First-principles data

MACE-MPA-0 (machine-learned potential) run on Al1 Bi1 O3 (I4/mcm) finished: mean atomic volume = 11.1 A^3/atom
r2SCAN+rVV10 run on Cu1 Ge2 O5 Ti1 (P3m1) (remark: doubtful: it includes the strain energy of another functional's geometry) finished: ΔEf = -1.57 eV/atom
DFT (PBE) run on ordered Ba0.5Ca0.5CdO2 (P4/mmm) finished: mean atomic volume = 16.7 A^3/atom
r2SCAN meta-GGA run on hexagonal close-packed aluminum (remark: without LO-TO splitting) finished: maximum zone-center phonon frequency (no LO-TO splitting) = 334 cm⁻¹
r2SCAN meta-GGA run on Mg3 Se2 Te1 (P3m1) finished: theoretical VBM–CBM gap = 2.27 eV
PET-OMat-S (machine-learned potential) run on Ge3 Si2 Sn1 (P3m1) finished: shear modulus (VRH average) = 38.86 GPa, aggregate Young's modulus Y (VRH) = 95.63 GPa, elastic stiffness constant C11 = 113.8 GPa, elastic stiffness constant C12 = 31.99 GPa, elastic stiffness constant C13 = 28.07 GPa, elastic stiffness constant C33 = 129.1 GPa
SevenNet-l3i5 (machine-learned potential) run on BaCaHf2O6 (P4/mmm) finished: lowest Γ-point phonon frequency excluding acoustic modes (imaginary reported as negative) = -122.9 cm⁻¹
vdW-DF-C09 run on ordered WS0.5Se1.5 (P3m1), uniaxially strained by -1.5% along [1-100] finished: mean atomic volume = 19.3 A^3/atom